Computed values

| compound | space group | method | remark | result |
|---|---|---|---|---|
| TlCu2AsBr6 | R-3, #148 | r²SCAN+rVV10 | - | mean electron effective mass 0.54 m_e |
| ScCr2B2 | I4/mmm, #139 | r2SCAN meta-GGA | metallic, and in good metals electrons carry most of the heat | bulk over shear modulus 2.24; longitudinal sound speed 8.22 km/s; transverse sound speed 4.35 km/s; mean sound speed 4.86 km/s; Debye temperature 658 K; minimum lattice thermal conductivity 1.9 W/(m K) |
| CsTiPo2 | C2/c, #15 | r²SCAN+rVV10 | - | hole mass (along c) 3.0 m_e |
| Ni2F5 | C2/m | r²SCAN+U | - | interband ε2 (0.5 eV) 0.03; interband ε2 (0.75 eV) 7.3; interband ε2 (1 eV) 8.7; interband ε2 (1.25 eV) 6.1; interband ε2 (1.5 eV) 3.4; interband ε2 (2 eV) 2.6 |
| KAg2SnBr8 | P-1, #2 | r²SCAN+rVV10 | - | states at Fermi level with spin-orbit coupling 0.11 per eV per atom |
| AgAlSiO4 | R3c, #161 | r2SCAN meta-GGA | - | mean Bader basin volume (Ag) 24.2 Å³; mean Bader basin volume (Al) 3.5 Å³; mean Bader basin volume (Si) 2.8 Å³; mean Bader basin volume (O) 17.8 Å³ |
| Ag4Te2S | C2/m | r2SCAN meta-GGA | - | plasma frequency 1.87 eV; rms Fermi velocity 4.45 ×10⁵ m/s; resistivity times mean free path 66.5 ×10⁻¹⁶ Ω m²; lowest plasma frequency 1.13 eV; highest plasma frequency 2.20 eV; resistivity times mean free path along best axis 51.9 ×10⁻¹⁶ Ω m² |
| BaSr2Ga | P4/mmm | r2SCAN meta-GGA | - | nearest neighbours (Sr–Ga) 3.37 Å; nearest neighbours (Ba–Ba) 3.99 Å |
| Mg2RuZn3 | R-3m, #166 | r2SCAN meta-GGA | - | elastic constant (C11) 155 GPa; elastic constant (C12) 66.1 GPa; elastic constant (C13) 65.4 GPa; elastic constant (C33) 220 GPa; elastic constant (C44) 50.8 GPa; elastic constant (C14) 13.1 GPa |
| Fr3BeH5 | I4/mcm | r2SCAN meta-GGA | - | hole mass (in the ab plane) 0.77 m_e; hole mass (along c) 0.50 m_e |
| AgAlTeSe | I212121, #24 | r²SCAN+rVV10 | - | shear modulus 16.0 GPa; Young's modulus 43.6 GPa; Poisson ratio 0.36; density 5.22 g/cm³; hydrostatic bulk modulus 53.2 GPa; universal anisotropy index 0.71 |
| Mg2Rh5GaP2 | P4/mbm, #127 | r2SCAN meta-GGA | - | states at the Fermi level per eV per atom of its element (Rh 4d) 0.33; states at the Fermi level per eV per atom of its element (Ga 4s) 0.029; states at the Fermi level per eV per atom of its element (Ga 4p) 0.25; states at the Fermi level per eV per atom of its element (P 3p) 0.20 |
| Sc2MgZn | P4/mmm, #123 | r2SCAN meta-GGA | - | bulk modulus 62 GPa |
| Ga3AsSe3 | Cm, #8 | r²SCAN+rVV10 | - | elastic constant (C11) 98.0 GPa; elastic constant (C12) 13.1 GPa; elastic constant (C13) 21.9 GPa; elastic constant (C22) 110 GPa; elastic constant (C23) 28.5 GPa; elastic constant (C33) 88.1 GPa |
| Ca2AgSn3 | Cm, #8 | r2SCAN meta-GGA | - | states at the Fermi level per eV per atom of its element (Ca 3d) 0.33; states at the Fermi level per eV per atom of its element (Ag 4d) 0.045; states at the Fermi level per eV per atom of its element (Sn 5s) 0.077; states at the Fermi level per eV per atom of its element (Sn 5p) 0.38 |
| Mg14NiVO16 | Pmmm, #47 | r²SCAN+U | - | electrons per atom (filled shells, Ni 3d) 8.2; band centre from the valence band top (filled shells, Ni 3d) -5.06 eV; electrons per atom (filled shells, V 3d) 3.6; band centre from the valence band top (filled shells, V 3d) -1.12 eV; electrons per atom (filled shells, O 2p) 5.5; band centre from the valence band top (filled shells, O 2p) -4.98 eV |
| Sn4GeTe5 | I4, #79 | r²SCAN+rVV10 | - | electrons per atom (filled shells, Sn 5s) 1.9; band centre from the valence band top (filled shells, Sn 5s) -6.46 eV; electrons per atom (filled shells, Sn 5p) 2.0; electrons per atom (filled shells, Ge 4s) 1.9; band centre from the valence band top (filled shells, Ge 4s) -7.70 eV; electrons per atom (filled shells, Ge 4p) 2.1 |
| TiNbMnFe | P4mm, #99 | r2SCAN meta-GGA | - | mean Bader charge (Ti) 1.24 e; mean Bader charge (Nb) 0.73 e; mean Bader charge (Mn) -0.92 e; mean Bader charge (Fe) -1.05 e |
| Rb3Bi(PO4)2 | P-3m1, #164 | r²SCAN shifted to the HSE06 gap | - | onset of direct absorption at 1 per μm 5.97 eV; calculated onset above band gap 0.75 eV; onset of direct absorption at 10 per μm 6.04 eV; direct absorption at 589 nm 0.00 per μm; efficiency of an ideal solar cell 0.5 μm thick by direct absorption 0.0 % |
| LaTiP2 | R-3m, #166 | r2SCAN meta-GGA | - | resistivity times mean free path along worst axis 16.7 ×10⁻¹⁶ Ω m² |
| HfV4Mo | F-43m, #216 | r2SCAN meta-GGA | - | plasma frequency 2.93 eV; rms Fermi velocity 1.66 ×10⁵ m/s; resistivity times mean free path 11.2 ×10⁻¹⁶ Ω m²; spin polarisation of current 2 % |
| RbBaSb | P63/mmc, #194 | r²SCAN+rVV10 | - | formation energy -1.02 eV/atom |
| LaScNi4Ga2 | P-6m2, #187 | r2SCAN meta-GGA | - | volume 16.1 Å³/atom |
| Sn3Sb | C222 | r²SCAN+rVV10 | - | resistivity times mean free path along worst axis 9.53 ×10⁻¹⁶ Ω m² |